Simulation summary

PET-OMAD-S (machine-learned potential) predicts that In$_{2}$Ag$_{3}$Au$_{3}$Sb$_{2}$ (space group Pmm2) (1/1 superlattice) (remark: doubtful: it relaxed to a cell whose proportions differ from the given one's by over 8%) has an energy of formation of -0.04 eV/atom. PBEsol predicts that Zr$_{4}$CoIr (space group I422) has an energy of formation of -0.46 eV/atom. MACE-MPA-0 (machine-learned potential) gives TiNiSi-type MnCoGe an energy of formation of -0.23 eV/atom. SevenNet-l3i5 (machine-learned potential) predicts that Pt$_{4}$CuAuIn$_{2}$ (space group P4/mmm) (1/1 superlattice) has an energy of formation of -0.36 eV/atom. PBEsol gives TaNbAsP (space group Cm) (1/1 superlattice) an energy of formation of -0.87 eV/atom. HSE06 predicts that Ag$_{2}$Ga (space group Cmcm) has an energy of formation of -0.03 eV/atom. HSE06 predicts that SrPtSnSiGe (space group P4mm) (2/2 superlattice) has an energy of formation of -0.65 eV/atom. r2SCAN predicts that B4SbAsP2 (space group Pm) (1 + 1 superlattice) has an energy of formation of -0.10 eV/atom.